When the Pt_Ni–O_Ni pair (with O off-center) in NiSi (Pnma, #62) (MnP type structure, 96-site supercell) is calculated with DFT (r2SCAN), the distance between the platinum and oxygen atoms in the most energetically favorable arrangement found is 3.42 Å.